{"compound": "lone Ta ad-atom on Cu(100)", "method": "transition-state theory on PBEsol with r2SCAN+rVV10's prefactor", "remark": "the same calculation in r2SCAN+rVV10 missed its lab check on barriers; functionals disagree on its spin", "rate per path of hopping in the easiest direction (25 °C) [s⁻¹]": 0.064, "rate per path of hopping in the easiest direction (100 °C) [s⁻¹]": 34, "rate per path of hopping in the easiest direction (250 °C) [s⁻¹]": 44000, "rate per path of hopping in the easiest direction (400 °C) [s⁻¹]": 2.3e+06}
{"compound": "one Co adatom on Co(0001) with substitutional Ti at x = 0.25 in the first atomic layer", "method": "transition-state theory on RPBE", "remark": "not checked against measurements; the added element's arrangement is assumed", "rate per path of hopping in the easiest direction (25 °C) [s⁻¹]": 0.74, "rate per path of hopping in the easiest direction (100 °C) [s⁻¹]": 270, "rate per path of hopping in the easiest direction (250 °C) [s⁻¹]": 220000, "rate per path of hopping in the easiest direction (400 °C) [s⁻¹]": 9.3e+06}
{"compound": "single Ru adatom on the W_0.75Ti_0.25 top layer of W(110)", "method": "transition-state theory on PBEsol with r2SCAN+rVV10's prefactor", "remark": "not checked against measurements; the added element's arrangement is assumed", "rate per path of hopping in the easiest direction (25 °C) [s⁻¹]": 3e-07, "rate per path of hopping in the easiest direction (100 °C) [s⁻¹]": 0.0019, "rate per path of hopping in the easiest direction (250 °C) [s⁻¹]": 39, "rate per path of hopping in the easiest direction (400 °C) [s⁻¹]": 9900}
{"compound": "a single Ir adatom on Ir(111) with Sn in a quarter of its top layer", "method": "transition-state theory on RPBE with r2SCAN+rVV10's prefactor", "remark": "not checked against measurements; the added element's arrangement is assumed", "rate per path of hopping in the easiest direction (25 °C) [s⁻¹]": 1000, "rate per path of hopping in the easiest direction (100 °C) [s⁻¹]": 67000, "rate per path of hopping in the easiest direction (250 °C) [s⁻¹]": 7.6e+06, "rate per path of hopping in the easiest direction (400 °C) [s⁻¹]": 1.1e+08}